DFT results

Ti3Nb2VN6 [Pmm2, No. 25], bismuth replacing niobium (site 1 of 2), 1 in every 8 substituted by r²SCAN → density of states within about 0.4 eV of the Fermi level 0.442 states/eV per atom
Pd2AuBi [Fm-3m, No. 225], antimony replacing bismuth, 1 in every 8 substituted by r²SCAN → density of states within about 0.4 eV of the Fermi level 0.348 states/eV per atom
YNbN2 [Pnma], neutral Nb vacancy, 32-atom cell by r²SCAN → density of states within about 0.4 eV of the Fermi level 0.266 states/eV per atom
SrAg2AlSe4 [I222, No. 23] by r²SCAN → density of states within about 0.4 eV of the Fermi level 0.269 states/eV per atom
ruthenium monoboride [P-6m2, No. 187], nitrogen replacing boron, dopant: N, 25% by rSCAN → density of states within about 0.4 eV of the Fermi level 0.387 states/eV per atom
Sc6Sb3AsSe2 [C2/m] by HSE06 → density of states within about 0.4 eV of the Fermi level 0.303 states/eV per atom
IrCuAl6 [P4/mmm], neutral Al-on-Ir antisite, 32-atom cell by HISS → density of states within about 0.4 eV of the Fermi level 0.286 states/eV per atom
TaMo3Se6Te2 [P3m1, No. 156] by rVV10 → density of states within about 0.4 eV of the Fermi level 0.283 states/eV per atom, spin polarisation near the Fermi level -1.11 %, largest spin moment on one atom 0.151 μB
Ca2Nb3O8 [C2/m], neutral O vacancy (next to 2 Nb), 26-atom cell by r²SCAN+rVV10 → density of states within about 0.4 eV of the Fermi level 0.215 states/eV per atom
PdAl2 [Fm-3m], Ag substituting for Pd, 1 in 8 by WC → density of states within about 0.4 eV of the Fermi level 0.388 states/eV per atom
CoPt3Ni2Si6 [P4mm, No. 99] by SCAN+rVV10 → density of states within about 0.4 eV of the Fermi level 0.215 states/eV per atom
SrGaSb [Pnma] by AM05 → density of states within about 0.4 eV of the Fermi level 0.175 states/eV per atom
Y2Pd5Si2 [P4/mmm], Sn substituting for Si, 1 in 8 by HSE06 → density of states within about 0.4 eV of the Fermi level 0.262 states/eV per atom
2H-tantalum(IV) selenide [P63/mmc, No. 194], antimony replacing selenium, dopant: Sb, 2.78% by LDA (remark: doubtful: the cells may differ in a second way, such as a distortion that only some of them made, so their differences needn't come from the stated change) → density of states within about 0.4 eV of the Fermi level 0.633 states/eV per atom
Sr2MgAu3Al4 [C222, No. 21], silicon replacing aluminum (site 1 of 3), 1 in every 12 substituted by r²SCAN-L → density of states within about 0.4 eV of the Fermi level 0.468 states/eV per atom
Nb2Fe3Co [R-3m, No. 166], platinum replacing cobalt, 1 in every 4 substituted by MS-B86bl → density of states within about 0.4 eV of the Fermi level 1.129 states/eV per atom, spin polarisation near the Fermi level -2.85 %, net spin moment of the cell 19.52 μB, largest spin moment on one atom 1.917 μB
WSnS4 [Pmmn, No. 59] by vdW-DF3-opt1 → density of states within about 0.4 eV of the Fermi level 0.386 states/eV per atom
TaSn4S6Se4 [P3m1, No. 156], arsenic replacing sulfur (site 6 of 6), 1 in every 18 substituted by HSEsol → density of states within about 0.4 eV of the Fermi level 0.224 states/eV per atom
CoPdNi4 [Cmmm, No. 65] by PBEsol → density of states within about 0.4 eV of the Fermi level 1.386 states/eV per atom, spin polarisation near the Fermi level -69.52 %, shear modulus (Hill average) 104.8 GPa, Young's modulus (Hill average) 272.0 GPa, largest spin moment on one atom 1.838 μB, Poisson's ratio (Hill average) 0.298
NiAs-type titanium monosulphide, tin replacing titanium, 1 in every 18 substituted by HSE06 → density of states within about 0.4 eV of the Fermi level 0.427 states/eV per atom
TaRu5Al4 [P-1, No. 2], neutral aluminum-on-ruthenium antisite (next to 6 Al, 6 Ru and 2 Ta), periodic cell with 30 atoms by rev-vdW-DF2 → density of states within about 0.4 eV of the Fermi level 0.419 states/eV per atom
RuAl12 [Im-3, No. 204] by HSE06 → density of states within about 0.4 eV of the Fermi level 0.222 states/eV per atom
InAu2Sb [Pmma, No. 51] by r²SCAN → density of states within about 0.4 eV of the Fermi level 0.363 states/eV per atom
Ag4GeSb3Te8 [R-3m, No. 166], neutral silver vacancy (site 2 of 2), periodic cell with 32 atoms by r²SCAN → density of states within about 0.4 eV of the Fermi level 0.326 states/eV per atom
W2TiSi2C5 [P3m1, No. 156], neutral silicon vacancy (site 1 of 2), periodic cell with 40 atoms by HSE06 → density of states within about 0.4 eV of the Fermi level 0.288 states/eV per atom
NiCuAl2 [Cm, No. 8] by HSE03 → density of states within about 0.4 eV of the Fermi level 0.374 states/eV per atom
Ti5Cr2C2N5 [R3m, No. 160] by r²SCAN → density of states within about 0.4 eV of the Fermi level 0.319 states/eV per atom, spin polarisation near the Fermi level 1.64 %, largest spin moment on one atom 2.520 μB
delta-AuSn [P63/mmc, No. 194], molybdenum replacing gold, 1 in every 16 substituted by GAM → density of states within about 0.4 eV of the Fermi level 0.439 states/eV per atom
Sn4Ge5Si7 [Cm] by vdW-DF3-opt1 → density of states within about 0.4 eV of the Fermi level 0.074 states/eV per atom
NbW6Mo [P4/mmm, No. 123], tantalum replacing niobium, 1 in every 4 substituted by PBEsol → density of states within about 0.4 eV of the Fermi level 0.433 states/eV per atom
A15 trimolybdenum silicide, tantalum replacing molybdenum, 1 in every 24 substituted by PBEsol → density of states within about 0.4 eV of the Fermi level 0.475 states/eV per atom
Zr5NiSb3 [P63/mcm, No. 193], zinc replacing nickel, 1 in every 4 substituted by r²SCAN+rVV10 → density of states within about 0.4 eV of the Fermi level 0.575 states/eV per atom